Calculated properties

1. monoclinic C$_{14}$H$_{12}$CdN$_8$S$_2$ (C2/c, monoclinic): r2SCAN+rVV10 shear modulus 5.0 GPa, Young's modulus 13.7 GPa, Poisson ratio 0.36, calculated density 1.89 g/cm3, incompressibility K 16.2 GPa, Ranganathan–Ostoja-Starzewski anisotropy index 1.6
2. hexagonal WMnIr$_6$ (P-6m2, hexagonal): DFT (r2SCAN) shear modulus 178 GPa, Young's modulus 453 GPa, Poisson ratio 0.27, calculated density 20.3 g/cm3, incompressibility K 333 GPa, Ranganathan–Ostoja-Starzewski anisotropy index 0.17
3. La2Ti3O9 (P21): DFT (r2SCAN) shear modulus 29.8 GPa, Young's modulus 79.9 GPa, Poisson ratio 0.34, calculated density 4.75 g/cm3, incompressibility K 78.4 GPa, Ranganathan–Ostoja-Starzewski anisotropy index 2.6
4. hexagonal Sr$_2$Pd$_6$As$_3$ (P-62m, hexagonal): DFT (r2SCAN) shear modulus 38.6 GPa, Young's modulus 103 GPa, Poisson ratio 0.33, calculated density 8.06 g/cm3, incompressibility K 99.6 GPa, Ranganathan–Ostoja-Starzewski anisotropy index 0.02